Calculated properties

| formula | space group | system | method | remark | ¹⁷⁷Hf isotropic hyperfine parameter a$_{iso}$ [MHz] | ¹⁷⁷Hf anisotropic hyperfine parameter b (A∥ = a + 2b) [MHz] |
|---|---|---|---|---|---|---|
| monoclinic HfO2 | P21/c | Mg on Hf's site next to S on O's site, charge -1, spin 1/2, on the O site with 3 Hf at a mean 2.08 Å, about C1 symmetry, nucleus: Hf with 7 O at 2.05 to 2.27 Å and 1 S at 2.88 Å, 2.88 Å from the atom with the most spin | PBEsol on HSE06 geometries | this charge is never the stable one; the isotropic part lacks core polarization | -10.2 | 0.21 |